{"formula": "RaBe2H6", "sg": "C2/c", "xc": "DFT (r2SCAN)", "volume per atom [Å³ per atom]": 11.1}
{"formula": "orthorhombic TiV2Au", "sg": "Ama2", "xc": "DFT (r2SCAN)", "volume per atom [Å³ per atom]": 15.2}
{"formula": "tetragonal CsCaI2Br", "sg": "P4/mmm", "xc": "r2SCAN+rVV10", "volume per atom [Å³ per atom]": 42.4}
{"formula": "orthorhombic Sr4Mo3O10", "sg": "Immm", "xc": "r2SCAN+U", "volume per atom [Å³ per atom]": 13.5}
{"formula": "CaScAs", "sg": "P4/nmm", "xc": "DFT (r2SCAN)", "volume per atom [Å³ per atom]": 23.5}
{"formula": "monoclinic Ba2PtGe", "sg": "P2_1/m", "xc": "DFT (r2SCAN)", "volume per atom [Å³ per atom]": 31.8}
{"formula": "Cr3Sn2Se6", "sg": "C2/m", "xc": "DFT (r2SCAN)", "volume per atom [Å³ per atom]": 23.2}
{"formula": "cubic Ca2PdAg", "sg": "Fm-3m", "xc": "DFT (r2SCAN)", "volume per atom [Å³ per atom]": 23.2}